First-principles data

- amorphous InGaZnO4 with 6.9 OH per nm², reaction O-SnMe(NMe2)2* + H2O → O-SnMe(NMe2)(OH)* + HNMe2 (co-reactant's ligand exchange; following O-H* + SnMe(NMe2)3 → O-SnMe(NMe2)2* + HNMe2; the grafted Sn is bonded to two O of the surface), 1.16 nm² cell: transition-state theory on HSE06-D3(BJ)//r²SCAN+rVV10 (remark: r2SCAN+rVV10 missed its lab check on barriers; a higher saddle may lie on the way; one patch of a glass that a learned potential made) log k (base 10, s⁻¹) referenced to the adsorbed state, T = 400 °C 7.2
- filled skutterudite LaOs4P12, r2SCAN structure: HSE06 specific Sharvin conductance, (001) plane 0.161 ×10¹⁵ S/m², specific Sharvin conductance, (110) plane 0.168 ×10¹⁵ S/m², specific Sharvin conductance, (111) plane 0.172 ×10¹⁵ S/m²
- HfZrO4 in P-1, B on Hf's site, an ordered alloy: DD-RSH-CAM (remark: this method missed its lab check) (0/+3) transition level above the valence band 1.65 eV, (0/+3) transition level below the conduction band 4.86 eV, acceptor ionization energy (-1/0) 1.76 eV, (-1/0) acceptor level below the conduction band 4.75 eV
- amorphous In-Ga-Zn-O (In:Ga:Zn = 5:1:3), Zn atom (bonded to 4 O; to 5 O without the defect; 2.54 Å from the defect) at an O vacancy holding one H (charge +1; as H on metal; the missing O was bonded to 2 In, 1 Ga and 1 Zn; nearest metals Ga at 2.0 Å, In at 2.3 Å, In at 2.5 Å, Zn at 2.5 Å and In at 3.4 Å): HSE06 on r²SCAN geometries (remark: such values missed their lab check; a learned potential made the glass) QCC C_Q for Zn-67 40.3 MHz